Simulation summary

formula  space group  case  functional  remark  near-Fermi-level density of states (DOS, window half-width ≈ 0.2 eV) [states/eV per atom]
HfPd5In4  P4/mmm  (1 0 1)-oriented surface, film thickness 9.7 Å  vdW-DF3-opt1  -  0.528
SrPtIn  P-62m  (10-10)-oriented surface, film thickness 13.1 Å  r2SCAN+SOC  doubtful  0.524